DFT results

Formula & Space group & System & Method & Remark & Result \\
\hline
TiNiGe & Pnma & +2.4% biaxial strain in the (010) plane & BLYP & - & total energy per atom referenced to zero strain 11.20 meV/atom; average in-plane stress (σxx + σyy)/2 (tensile > 0) 4.919 GPa \\
In3GaTe2Se2 & #156 & (0001) in-plane biaxial strain of +1.6% & PET-OMAD-S+D3(BJ) (machine-learned potential) & - & mean atomic volume 29.5 Å3/atom \\
lithium manganese cobalt oxide (Li4MnCo3O8) & #166 & - & DFT (r2SCAN) & doubtful: it includes the strain energy of another functional's geometry & ΔHf -1.70 eV per atom \\
NaLiTaNbO6 & #146 & (0001) in-plane biaxial strain of +3.6% & HSE06@PBE & - & calculated minimum direct band gap 4.880 eV \\